Computed values

* Sr₃B₂S₆ in #15, (001) face, S-terminated, with Sr beneath, from the bulk band edges: r2SCAN meta-GGA valence band maximum below the vacuum level 4.93 eV
* CuCd₂InS₄ in #121, (110) face, CuInS₂-terminated, with S beneath, from the bulk band edges: r2SCAN meta-GGA valence band maximum below the vacuum level 5.38 eV
* BaAg₂MnV₂O₈ in #147, (0001) face, terminated by half a layer of Ba, with O beneath, from the bulk band edges: r2SCAN+U valence band maximum below the vacuum level 4.54 eV
* Mg4Se3S in Pmn21, (110) surface, ending in MgS over MgSe, from the bulk band edges: r2SCAN+rVV10 valence band maximum below the vacuum level 6.48 eV
* Ba₂La₂CoTe₂O₁₂ in #148, (011̄5) face, terminated by O (out of TeO₃), with LaO₂, Ba, O, TeO₂ (out of TeO₃), Co, TeO₃, O, Ba, LaO₂, LaO₂, Ba, O, TeO₃ and Co beneath, from the bulk band edges: HSE06 hybrid DFT valence band maximum below the vacuum level 6.04 eV
* La3Si6N11 in P4bm, (110) surface, ending in half a plane of La over 2 N, from the bulk band edges: HSE06 hybrid DFT valence band maximum below the vacuum level 3.85 eV
* MgGe2O5 in C2/c, (100) surface, ending in O over O and MgGe2O, from the bulk band edges: r2SCAN meta-GGA valence band maximum below the vacuum level 7.53 eV
* In₄As₃P in #25, (001) face, In-terminated, with 2 As beneath, from the bulk band edges: r2SCAN+rVV10 valence band maximum below the vacuum level 4.95 eV